We ran r2SCAN meta-GGA on chlorine at the [11̄0] tilt Σ11 (332) symmetric coincidence-site-lattice grain boundary in FCC Cu (substituted for the most compressed Cu atom, one solute atom per 1.20 nm² of grain boundary) (remark: this method missed its lab check) and found that its energy change on moving the solute from a substitutional site in bulk Cu to the segregation site is -0.03 eV.